Task: estimate the PBE+D3 result for a 2D slab of AlBN2 (remark: doubtful: the cell and its end members may not have kept one structure).
Answer: mixing energy relative to isostructural BN and AlN sheets 283.8 meV per atom

Task: estimate the MS2 result for a sheet of Al3BN4 (remark: doubtful: it includes the strain energy of another functional's geometry).
Answer: mixing energy relative to isostructural BN and AlN sheets 204.0 meV per atom